Simulation summary

Se2 Te2 W1 Zr1 in P2/m by HSE (remark: doubtful: it includes the strain energy of another functional's geometry) -> formation energy -0.62 eV/atom
Br4 Cl2 Pt1 Tl2 in I4/mmm by GGA-PBEsol -> formation energy -0.75 eV/atom
Co3 Cu1 Ni2 Pt6 in C2/m by MACE-MPA-0 (machine-learned potential) -> formation energy -0.06 eV/atom
Na3O4F in I4/mmm by SevenNet-l3i5 (machine-learned potential) -> formation energy -1.24 eV/atom